With r2SCAN, we obtain for Ba5Sr3Au2 (Ibam) an average volume per atom of 53.3 Å3/atom.